DFT results

Within r²SCAN, an Ir atom occupying a Si lattice site (Ir(Si)) in alpha-Si3N4 (Wyckoff 6c, CN = 4 (N), d_avg = 1.74 Å) is found to have a distance from the Ir atom to its nearest neighbour, N (charge -5) of 2.02 Å and a displacement of the Ir atom from the lattice site (charge -5) of 0.89 Å.

Palladium on the gold sublattice at the γus configuration for (111) slip by 1/6[11-2] in Au (Fm-3m, cubic) was studied in r²SCAN, where its Bader charge of Pd (on the site nearest the fault plane) equals 0.08 e, its distance from Pd to its nearest atom (on the site nearest the fault plane) equals 2.832 Å, its Bader charge of Pd (far from the fault) equals 0.08 e, its distance from Pd to its nearest atom (far from the fault) equals 2.892 Å and its relaxation volume (far from the fault) equals -2.9 Å³.

Within r²SCAN ΔSCF on r²SCAN+rVV10 geometries, a C atom (in a molecule with no bond to the surface; bonded to 3 H and N; one of 4 alike) of intact adsorbed Zr(NEtMe)4 on amorphous SiO2 surface at a coverage of 4.1 OH per nm² (areal coverage of 0.69 per square nanometer) (remark: not checked against measurements; one small patch, and a learned potential made the glass; the surface is metastable, as it has a lower form; at best metastable, as a reacted form is lower) is found to have a core-level C 1s binding-energy shift (relative to C bonded to 3 H and N in gaseous Zr(NEtMe)4) of 0.14 eV, an initial-state part of the C 1s shift (relative to C bonded to 3 H and N in gaseous Zr(NEtMe)4) of 0.68 eV and a final-state (screening) part of the C 1s shift (relative to C bonded to 3 H and N in gaseous Zr(NEtMe)4) of -0.54 eV.

Within ωB97M-V/SMD//B3LYP-D4 with no outer waters, the [AlF3(H2O)3] species in an aqueous medium (octahedrally coordinated, singlet spin state) is found to have a lowest Wiberg bond order from Al to F of 0.47, a highest Wiberg bond order from Al to F of 0.49, a lowest Wiberg bond order from Al to water of 0.29 and a highest Wiberg bond order from Al to water of 0.32.

Within r²SCAN, O vacancy in the vicinity of the a-InGaZnO4/a-Al2O3 interface (5.1 Å into the amorphous Al2O3 from interface 2, total charge +1, reaction: H in the O vacancy → the vacancy + H on a nearby anion) (remark: one path at one site in one model; not checked against measurements) is found to have a forward barrier of 2.02 eV, a reverse barrier of 0.38 eV and a reaction energy (final less initial state) of 1.63 eV.

A C–H defect pair (C(O)–H(i)) in HfO2 (Pca21, orthorhombic) (charge -3, at a 4-fold site of O, C1 symmetry, local vibrational mode: the 3rd highest of 4) was studied in PBEsol at r²SCAN's lattice, where its harmonic wavenumber equals 1023 cm-1.

The reaction Si-N + NH3 → Si-NH2 + H-N of one molecule with one Si-N bond in a-Si4O5N2 (one site chosen for a low TS energy: bond length 1.81 Å, Si under attack bound to 2 O and 2 N, departing N bound to 3 Si at 86° and 150° from the bond) was studied in r²SCAN on r²SCAN+rVV10 geometries (remark: barely checked against measurements; a learned potential made the glass; probably about 0.2 eV too low, to judge by coupled cluster on molecules), where its transition-state energy (relative to the free gas and the empty glass) equals 0.38 eV.

Within r²SCAN with semicore states, an O atom (bonded to 1 In, 2 Ga and 1 Zn at 1.88 to 2.41 Å) in amorphous phase of InGaZnO4 (3 K/ps quench) (defect-free, melt-quenched sample 8) (remark: such values missed their lab check; a learned potential made the glass) is found to have a quadrupole coupling C_Q of ¹⁷O of 4.18 MHz.

lutetium-doped Ga0.75Sc0.25N, hexagonal BN-like polymorph with planarity enforced, 2.08% cation-site doping (zero pressure, one Ga35Sc12LuN48 SQS) was studied in HSE06 on r²SCAN+rVV10 geometries (remark: not checked against measurements), where its highest filled level relative to the wurtzite phase's (aligned at the anions) equals 0.83 eV and its lowest empty level relative to the wurtzite phase's (aligned at the anions) equals -0.08 eV.

Within r²SCAN+rVV10, wurtzite Al0.67Sc0.33N co-doped with Zn on 2.08% of cation sites and O on 2.08% of anion sites (zero pressure, one Al31Sc16ZnN47O SQS, single-domain state) (remark: not checked against measurements) is found to have a piezoelectric constant e33 of 2.79 C/m², a piezoelectric constant e31 of -0.77 C/m², a piezoelectric constant e15 of -0.26 C/m² and a piezoelectric constant e31,f of a clamped film of -2.67 C/m².

Within r²SCAN, Zn hopping between interstitial positions in TaC (Fm-3m, cubic) is found to have a Bader charge of Zn (at the transition state) of 0.41 e, a magnetic moment of Zn (at the transition state) of 0.0 μB, a relaxation volume (at the transition state) of 20.4 Å³, a shortest Zn-C distance (at the transition state) of 1.82 Å and a shortest Zn-Ta distance (at the transition state) of 2.20 Å.

Within r²SCAN ΔSCF on r²SCAN+rVV10 geometries, a Hf atom (bonded to 3 N and 5 C, and to Si of the surface) of intact adsorbed HfCp(NMe2)3 on bare Si(100) in the p(2×2) buckled-dimer reconstruction (areal coverage of 0.85 per square nanometer) (remark: not checked against measurements; partly dissociated, with a bond stretched by over 18%; less sure, as electrons probably drifted into a level that the hole pulls down; less sure for a transition metal in a compound) is found to have a core-level Hf 4f7/2 binding-energy shift (relative to Hf bonded to 3 N and 5 C in gaseous HfCp(NMe2)3) of 1.15 eV and a final-state (screening) part of the Hf 4f7/2 shift (relative to Hf bonded to 3 N and 5 C in gaseous HfCp(NMe2)3) of -2.03 eV.

splitting of RuO(OH)* into co-products RuO* and OH* on the (0001) face of ruthenium was studied in rev-vdW-DF2 (remark: this method puts whole depositions too far uphill), where its reaction energy (each species adsorbed separately) equals 0.28 eV.

Within DD-r²SCAN, a Si-site vacancy (V(Si)) in 3C-SiC (F-43m, cubic) (ground-state configuration in each charge state) (remark: the same atoms are lower as another defect; not checked against measurements) is found to have a relaxation volume (charge +1, Fermi level at the valence band top) of 3.4 Å³, a relaxation volume (charge +1, Fermi level at the conduction band bottom) of 3.1 Å³, a slope of the formation energy with tensile biaxial strain in the (001) plane (charge +1, Fermi level at the valence band top, minimum over orientations) of -73 meV/%, a slope of the formation energy with tensile biaxial strain in the (001) plane (charge +1, Fermi level at the valence band top, maximum over orientations) of -65 meV/%, a slope of the formation energy with tensile strain under uniaxial stress along [110] (charge +1, Fermi level at the valence band top, minimum over orientations) of -65 meV/% and a slope of the formation energy with tensile strain under uniaxial stress along [110] (charge +1, Fermi level at the valence band top, maximum over orientations) of -13 meV/%.

A B–H defect pair (B(Ga)–H(i)) in hexagonal GaN (charge +1, Cs symmetry, local vibrational mode: the 8th highest of 13, mostly of atoms other than the defect's H and B, in a phonon gap) was studied in r²SCAN, where its share of the mode's kinetic energy (on an N 1.01 Å from the defect's H) equals 0.45, its share of the mode's kinetic energy (on an N 1.52 Å from the defect's B, the higher in share of 2 such) equals 0.21, its share of the mode's kinetic energy (on an N 1.52 Å from the defect's B, the lower in share of 2 such) equals 0.05, its share of the mode's kinetic energy (on the defect's B) equals 0.03 and its share of the mode's kinetic energy (on the defect's H) equals 0.03.

Within ωB97X-D3(BJ), the gas-phase ligand exchange CoCl2 + AlH3 → CoHCl + AlH2Cl is found to have a Co-Cl distance (reacting bond in the first reactant) of 2.09 Å, a Co-Cl Mayer bond order (reacting bond in the first reactant) of 1.13, a Hirshfeld charge on the Co in the first reactant of 0.44 e, a Al-H distance (reacting bond in the second reactant) of 1.59 Å, a Al-H Mayer bond order (reacting bond in the second reactant) of 0.95 and a Hirshfeld charge on the Al in the second reactant of 0.49 e.

A Ga atom (neighbours O at 1.86, 1.89, 2.01 and 2.27 Å; nearest metal Zn at 3.00 Å; 1.81 Å from the defect) with the most spin in its sphere at an O vacancy holding one H (charge 0; as H on metal; the missing O was bonded to 2 Ga and 1 Zn; nearest metals Ga at 1.8 Å, Ga at 2.0 Å, Zn at 2.1 Å, Ga at 2.9 Å and Ga at 3.6 Å) in In-Ga-Zn oxide (amorphous, 1:4:1 metal atomic ratio) was studied in LAK on r²SCAN geometries (remark: not checked against measurements; a learned potential made the glass; it may ionize in a larger cell; the isotropic part lacks core polarization; this form is never the stable one in HSE06), where its isotropic ⁶⁹Ga hyperfine coupling equals 4015 MHz, its principal ⁶⁹Ga hyperfine value (smallest in size) equals 3944 MHz, its principal ⁶⁹Ga hyperfine value (middle in size) equals 3948 MHz and its principal ⁶⁹Ga hyperfine value (largest in size) equals 4153 MHz.

Within B3LYP-D4/C-PCM, the first intermediate in the aqueous cleavage of the Ge-O bond of Ge(OH)3-OGe(OH)3 (a cluster model of GeO2) by acid hydrolysis with H3O⁺ (3 further explicit waters, etchant at 1 mol/L, associative path; at this point: adduct) is found to have a Ge-O distance (bond to the leaving group) of 1.785 Å.

An In atom (bonded to 5 O; 2.59 Å from the defect) at interstitial H (charge -1; as a hydroxyl; nearest metals In at 2.6 Å, In at 2.6 Å, Zn at 2.7 Å, In at 2.7 Å and In at 2.9 Å) in amorphous In-Zn mixed oxide with a molar In-to-Zn ratio of 1:1 was studied in LAK on r²SCAN geometries (remark: such values missed their lab check, which had only other elements; a learned potential made the glass; it may ionize in a larger cell; metals trap two of the electrons, and in HSE06 such forms are almost never as stable as charge +1), where its quadrupole coupling C_Q of ¹¹⁵In equals -293 MHz.

the gas-phase reaction RuF5 + NH3 → RuF4(NH2) + HF was studied in ωB97M(2)//PBE0-D3(BJ) (remark: not checked against measurements), where its reaction enthalpy at 298 K equals -99.0 kJ/mol.

Within r²SCAN, a Si dangling bond backed by three C near the nitrided SiO2/4H-SiC interface on the polar faces (0.7 Å into the 4H-SiC from interface 1, the Si face, (0001), of 4H-SiC against nitrided SiO2, total charge 0, reaction: Si-H → bare Si + H in a nearby bond) (remark: one path at one site in one model; the bonds that change differ from those named; the same calculation in HSE06 missed its lab check) is found to have a forward barrier of 4.34 eV, a reverse barrier of 0.34 eV and a reaction energy (final less initial state) of 4.00 eV.

Within r²SCAN-D4//ωB97X-D3(BJ), the gas-phase dissociative electron attachment e⁻ + WO2H(OiPr) → WO2H + OiPr⁻ (remark: not checked against measurements) is found to have a thermochemical threshold energy at 0 K of 3.38 eV.

Within ωB97M-V//ωB97X-D3(BJ), the gas-phase dissociation PdF4⁺ (in loosely held pieces) → PdF3 + F⁺ (remark: not checked against measurements; a ground state's spin is unsure) is found to have a dissociation energy at 0 K of 5.78 eV.

Within LAK on r²SCAN geometries, an O atom (bonded to 3 Ga; 2.86 Å from the defect) at an O vacancy holding one H (charge +1; as H on metal; the missing O was bonded to 3 Ga; nearest metals Ga at 1.7 Å, Ga at 1.9 Å, Ga at 2.1 Å, Ga at 3.3 Å and Ga at 3.4 Å) in amorphous Ga2O3 (remark: such values missed their lab check; a learned potential made the glass) is found to have a quadrupole coupling C_Q of ¹⁷O of 6.12 MHz.